Computed values

Formula	Symmetry	Case	Theory	Remark	Result
bcc Mg	-	at the r2SCAN equilibrium geometry	HSE06	the lattice has imaginary phonons at 295 K in one or more functionals	product ρλ of resistivity and mean free path (constant mean free path) 8.66 ×10⁻¹⁶ Ω m²
gas-phase dissociative electron attachment e⁻ + CF3CF2CH3 → CF3CF2CH2⁻ (much stretched) + H	-	parent molecule: 1,1,1,2,2-pentafluoropropane	PBE0-D3(BJ)//ωB97X-D3(BJ)	not checked against measurements	thermochemical threshold energy at 0 K 2.74 eV
(100)-oriented Si₀.₅Ge₀.₅ in the 2×1 dimer reconstruction with one chemisorbed H at every dimer atom	-	C atom (in CH3; bonded to 3 H, and to Si of the surface) of reacted AlMe3 (split into C2H6Al (on Ge) and CH3 (on Si)), surface concentration Γ = 0.82 nm⁻²	HSE06 ΔSCF on r2SCAN+rVV10 geometries	not checked against measurements; one random arrangement of the alloy; other products may be lower	core-level C 1s binding-energy shift (relative to C bonded to 3 H and Al in gaseous AlMe3) -0.64 eV
orthorhombic La₂Rh₃Si₅ (lanthanum rhodium silicide)	Ibam, orthorhombic	DFT-r2SCAN optimised structure, c0 < a0 < b0	LAK + Boltzmann transport with a constant relaxation time	the same calculation in r2SCAN missed its lab check on Hall coefficients for a constant mean free path	ordinary weak-field Hall coefficient at 295 K (negative if electron-like) (field along a) -0.817 ×10⁻¹⁰ m³/C; ordinary weak-field Hall coefficient at 295 K (negative if electron-like) (field along b) -3.44 ×10⁻¹⁰ m³/C; ordinary weak-field Hall coefficient at 295 K (negative if electron-like) (field along c) -0.436 ×10⁻¹⁰ m³/C; ordinary weak-field Hall coefficient at 295 K (negative if electron-like) (averaged over directions) -1.56 ×10⁻¹⁰ m³/C
amorphous In-Ga-Zn-O (In:Ga:Zn = 4:2:3)	-	O atom (bonded to 3 In and 1 Zn; 3.94 Å from the defect) at interstitial H (charge -1; as a hydroxyl; nearest metals In at 2.6 Å, In at 2.7 Å, In at 3.0 Å, Zn at 3.0 Å and In at 3.2 Å)	LAK on r2SCAN geometries	such values missed their lab check; a learned potential made the glass; metals trap two of the electrons, and in HSE06 such forms are almost never as stable as charge +1	quadrupole coupling C_Q of ¹⁷O -3.25 MHz
an interstitial O2 molecule in amorphous In-Ga-Zn oxide (In:Ga:Zn = 2:1:2)	-	charge 0, as a triplet O2 molecule, with O bonded to no metal, and O bonded to Zn at 2.44 Å	r²SCAN	a learned potential made the glass	O-O bond length 1.220 Å; highest harmonic wavenumber of the defect's atoms, with the host held 1472 cm-1; mean Bader charge of that O -0.09 e
clean (0001) surface of ruthenium	-	reaction Ru(tmm)(CO)3 → C7H5O3Ru* + H* (by C-H scission; Ru(tmm)(CO)3 = tricarbonyl(trimethylenemethane)ruthenium) at a full inhibitor layer of 1,2,4-triazole (bound by triazole → C2H3N3*; 3.8 per nm²), less one molecule per cell,, simulation cell cross-section 1.57 nm²	rev-vdW-DF2//r2SCAN+rVV10	not checked against measurements; the inhibitors move aside, over an unknown barrier; the top may be a constrained point on the way into the layer	transition-state energy (relative to the separated reactants) -0.57 eV; shift of the transition-state energy by the inhibitor (inhibited less uninhibited surface, each at its best site) 2.47 eV
amorphous SiO₂ surface bearing 4.1 OH groups per nm²	-	(cyclopentadienyl)indium adsorbed on a full inhibitor layer of (dimethylamino)trimethylsilane (bound by SiMe3(NMe2) + H* → SiC3H9* + C2H7N; 2.8 per nm²), less one molecule per cell,, simulation cell cross-section 1.45 nm²	r2SCAN+rVV10	not checked against measurements; one patch of a glass that a learned potential made; the slab has a lower form	molecular adsorption energy (negative if bound) -0.58 eV
splitting of surface-bound SiCl₂OH into surface-bound SiClOH and one chlorine adatom on the molybdenum/silicon-terminated (110) face of tetragonal MoSi₂	-	-	optB88-vdW//rev-vdW-DF2	the same calculation in rev-vdW-DF2 missed its lab check; the saddle is mainly another motion than the bond's breaking	activation barrier from the adsorbed reactant 0.04 eV
amorphous Al2O3 with 7.2 OH per nm²	-	reaction O-H* + Hf(NMe2)4 → O-Hf(NMe2)3* + HNMe2 (Hf(NMe2)4 = tetrakis(dimethylamido)hafnium) at a full inhibitor layer of acetic acid (bound by AcOH + OH* → C2H3O2* + H2O; 5.4 per nm²), 1.11 nm² cell	ωB97M-V//r2SCAN+rVV10	not checked against measurements; one patch of a glass that a learned potential made; the reference layer relaxed to a lower form; the slab has a lower form	transition-state energy (relative to the separated reactants) 1.06 eV; activation barrier (from the adsorbed state) 2.19 eV
CH₃CCHC(CH₂)O(ads) on CoAl(110) with Al/Co termination	-	-	rev-vdW-DF2	-	net Bader charge on the adsorbate -1.68 e; work function change on adsorption (one adsorbate per 0.91 nm²) -0.59 eV; highest harmonic wavenumber of the adsorbate 3043 cm-1
Ga(CH3)3 on bare Ti(0001)	-	non-dissociative adsorption, θ = 0.84 nm⁻²	r2SCAN+rVV10	the slab's magnetism is unchecked; the slab's magnetism is probably much exaggerated; at best metastable, as a reacted form is lower in r2SCAN+rVV10	work function change on adsorption -0.23 eV; magnitude of the adsorbate's Hirshfeld spin moment 0.33 μB